Calculations on NiAuF6 [P-3, no. 147] with HSE06 (remark: doubtful: it includes the strain energy of another functional's geometry) yield a formation energy of -1.34 eV per atom.
Calculations on ordered InSb0.2As0.8 [I4/mmm, no. 139] with PET-OMAD-S (machine-learned potential) yield a volume of 23.6 Å³ per atom.